[PBEsol+SOC] CoV (space group Pm-3m), +1% uniaxial strain along [110], other dimensions held: density of states within about 0.2 eV of the Fermi level = 1.081 states/eV per atom, largest spin moment on one atom = 1.185 μB, largest orbital moment on one atom, in size = 0.038 μB
[mBEEF] C38H40Cl6N6O2S2 (space group P-1), at 0.5 GPa: hole mass (harmonic mean over directions) = 0.960 m_e
[r2SCAN] tetragonal Sc5Sb4Se (space group I4/m), under uniaxial strain of +1.5% in the [100] direction: volume = 24.8 Å³ per atom
[PBEsol] AlB7P6As2 (space group P3m1): volume = 12.8 Å³ per atom
[r2SCAN+rVV10] tetragonal SnSe (space group I4/mmm): calculated band gap = 0.00 eV [expt.: SnSe (orthorhombic, Pnma): band gap 0.9 eV]
[PBEsol] wurtzite CdO, under uniaxial strain of +2% in the [11-20] direction: mean transverse strain = -0.985 %
[r2SCAN] monoclinic AgP3O8 (space group C2/m) (remark: doubtful): hole mass (harmonic mean over directions) = 6.437 m_e
[HSE06] tetragonal LuBiO4 (space group I41/a): calculated band gap = 2.49 eV